DFT results

crystal; case; method; remark; result
interstitial Cu in amorphous MgAl2O4; charge -1, Fermi level at mid-gap, mean over cells' lowest sites; r2SCAN; "not checked against measurements; a learned potential made the glass"; "heat of solution relative to bulk Cu 4.04 eV; formation energy with μ_Cu set to the energy of an isolated Cu atom 0.14 eV"
GeH2(GeH3)-GeH3 + ClO⁻ reaction (aqueous Ge-Ge oxidation, cluster model of Ge); 3 further explicit waters, etchant at 1 mol/L, one-step oxidation; ωB97M-V/C-PCM//B3LYP-D4; "this method missed its lab check; the change with temperature is unreliable; ωB97M-V's barriers for Ge and SiGe are far above those from measured etch rates"; base-10 logarithm of the per-bond Eyring rate in s⁻¹ at 80 °C and an etchant concentration of 1 mol L⁻¹ -6.6
ring cleavage of surface-bound cyclo[C(C)CCHCHCH] to give the open-chain species CCHCHCHCC* on Rh(111); -; harmonic transition-state theory on rev-vdW-DF2; this method missed its lab check on barriers; "log10 k_f(200 °C) in s⁻¹ 6.2; log10 k_f(300 °C) in s⁻¹ 7.6; log10 k_f(400 °C) in s⁻¹ 8.5; lg(k_rev/s⁻¹) at 300 °C 3.6"
gaseous Ir(PF3)⁻; singlet, anion of: (trifluorophosphine)iridium; B2GP-PLYP-D3(BJ)//ωB97X-D3(BJ); a ground state's spin is unsure; electronic energy of the triplet state with respect to the singlet state 0.50 eV
clean (0001) face of Al2O3 in the alpha phase; Si atom (bonded to O and 3 C) of intact adsorbed SiMe3(OMe), coverage 0.73 per nm²; r2SCAN ΔSCF on r2SCAN+rVV10 geometries; "its lab check passed, but had no case like this; at best metastable, as a reacted form is lower"; Si 2p3/2 core-level binding energy (CLBE, from the surface's pre-adsorption vacuum level, aligned to one measured peak) 106.78 eV
interstitial O in amorphous Ga2O3; at a site where it rests at charge 0 as a peroxide ion, with O bonded to Ga at 1.95 Å, Ga at 2.10 Å, and O bonded to Ga at 1.93 Å, Ga at 2.01 Å, Fermi level at the conduction band minimum, against ½O2; HSE06; "a learned potential made the glass; not checked against measurements, and a related check on crystals missed; a single hole may be bound too weakly; one site in one model"; ΔE_f (charge -1) -0.71 eV
gas-phase abstraction reaction of AlF3 with SiCl3 to give AlF2 and SiCl3F; -; ωB97X-D3(BJ); -; "entropy of activation at 298 K and 1 bar (doublet pathway, from separated reactants) -161.4 J/(mol K); ZPE contribution to ΔH‡ relative to the separated reactants on the doublet surface 2.2 kJ/mol"
MoO2Cl2* + Si* → MoO2Cl* + SiCl* on Mo(111); -; optB88-vdW//rev-vdW-DF2; this method puts whole depositions too far uphill; reaction energy relative to isolated adsorbed species, without coadsorbate interactions 0.62 eV
gas-phase dissociative electron attachment e⁻ + PH2(NMe2) → PH(NMe2)⁻ + H; -; ωB97M-V//ωB97X-D3(BJ); not checked against measurements; thermochemical onset at 0 K 2.40 eV
the aqueous conversion of [TeO2(OH)2]²⁻ (seesaw, singlet) to [TeO3]²⁻ (trigonal pyramidal, singlet); balanced by liquid water; r2SCAN-D4/SMD//B3LYP-D4 with no outer waters; not checked against measurements; standard-state Gibbs free energy change (25 °C) -9.1 kJ/mol
amorphous In-Zn mixed oxide with a molar In-to-Zn ratio of 5:1; "O atom (bonded to 4 In; to 3 In without the defect; 2.65 Å from the defect) at interstitial H (charge -1; as H on metal; nearest metals In at 1.8 Å, In at 2.6 Å, In at 2.7 Å, In at 3.0 Å and In at 3.1 Å)"; HSE06 on r2SCAN geometries; "such values missed their lab check; a learned potential made the glass; usually not the lowest form at this charge"; C_Q (e²qQ/h) of ¹⁷O -2.98 MHz
the gas-phase dissociative ionization e⁻ + NiCp(OH) → NiCp⁺ + OH + 2 e⁻; -; r2SCAN-D4//ωB97X-D3(BJ); not checked against measurements; thermochemical onset at 0 K 10.95 eV
dissociation of InH2(OH)⁻ into InH(OH) and H⁻ in the gas phase; -; ωB97M-V//ωB97X-D3(BJ); not checked against measurements; dissociation energy at 0 K 2.77 eV
phosphorus–mercury neutral-atom pair in isolation; lowest electronic state found, head-on collision, by centre-of-mass energy; scalar-relativistic Hartree-Fock; not checked against measurements; "r_min(E = 1000 eV) 0.594 angstrom; r_min(E = 3000 eV) 0.4155 angstrom"
product adduct in the gas-phase ligand-exchange reaction of InF3 with AlI3 to give InF2I and AlFI2; singlet; ωB97X-D3(BJ); -; "indium–fluorine distance for the bond that the reaction cleaves 4.22 angstrom; MBO of the In–F bond that breaks in the reaction 0.00; aluminum–iodine distance for the bond that the reaction cleaves 5.05 angstrom; MBO of the Al–I bond that breaks in the reaction 0.00; indium–iodine distance for the bond that the reaction forms 2.57 angstrom; MBO(In–I) for the bond formed during the reaction 1.16"
COOH* → CO2* + H* on Co/Si-terminated CoSi(100); -; rev-vdW-DF2; this method missed its lab check; barrier height from the adsorbed reactant to the transition state 1.19 eV
reaction TaCpN(CO)* → TaCpN* + CO* on N-terminated ε-TaN(10-11); -; RPBE//rev-vdW-DF2; this method puts whole depositions too far uphill; reaction energy relative to isolated adsorbed species, without coadsorbate interactions 0.26 eV
Ta (single atom) / free-standing pristine 1L 1H-TaS2; -; r2SCAN+rVV10 on rev-vdW-DF2 geometries; "not checked against measurements; noisy, as this method makes the sheet falsely magnetic"; penetration barrier through the sheet from the landing site 2.94 eV
bare, unpassivated (001) surface of the monoclinic polymorph of HfO2; N atom (bonded to 2 C, and to Hf of the surface) of intact adsorbed pyridine, coverage 0.95 per nm²; r2SCAN ΔSCF on r2SCAN+rVV10 geometries; "not checked against measurements; the surface is metastable, as it has a lower form; a bond of the surface opens"; "core-level N 1s binding-energy shift (relative to N bonded to 2 C in gaseous pyridine) 1.20 eV; initial-state part of the N 1s shift (relative to N bonded to 2 C in gaseous pyridine) 2.64 eV; final-state (screening) part of the N 1s shift (relative to N bonded to 2 C in gaseous pyridine) -1.44 eV"
gaseous CuBr2⁻; singlet, anion of: copper dibromide; ωB97X-D3(BJ); -; "ω_harm (mode 1 of 4, numbered by increasing wavenumber) 81 1/cm; ω_harm (mode 2 of 4, numbered by increasing wavenumber) 82 1/cm; ω_harm (mode 3 of 4, numbered by increasing wavenumber) 180 1/cm; ω_harm (mode 4 of 4, numbered by increasing wavenumber) 320 1/cm"
helium–rhodium neutral-atom pair in isolation; lowest electronic state found, classical scattering by the repulsive part of the potential, by centre-of-mass energy; scalar-relativistic MP2; "not checked against measurements; less sure, as one determinant describes the pair poorly"; "momentum-transfer cross section at 100 eV 1.50 Å²; momentum-transfer cross section at 300 eV 0.788 Å²; momentum-transfer cross section at 1000 eV 0.333 Å²; momentum-transfer cross section at 3000 eV 0.119 Å²"
SiCl4 on the Si-terminated (111) surface of CoSi2; -; optB88-vdW//rev-vdW-DF2; the same calculation in rev-vdW-DF2 missed its lab check on binding energies; "Gibbs free energy change on adsorption (harmonic) at 200 °C and 10 Pa 0.66 eV; Gibbs free energy change on adsorption (harmonic) at 300 °C and 10 Pa 0.89 eV; Gibbs free energy change on adsorption (harmonic) at 400 °C and 10 Pa 1.12 eV"
F_O in a-InGaZnO4; at an O site originally bonded to Ga at 1.89 Å, Zn at 2.07 Å, In at 2.13 Å, Zn at 2.15 Å, Fermi level at the conduction band minimum, against ½F2 and ½O2; HSE06; "a learned potential made the glass; not checked against measurements; one site in one model"; ΔE_f (charge +1) -0.98 eV
the reaction Al(Me-amd)(C2H5)2* → Al(Me-amd)(C2H5)* + C2H5* on Al/Sc-terminated Al3Sc(111); Me-amd: N,N'-dimethylacetamidinate; RPBE//rev-vdW-DF2; this method puts whole depositions too far uphill; reaction energy relative to isolated adsorbed species, without coadsorbate interactions -0.44 eV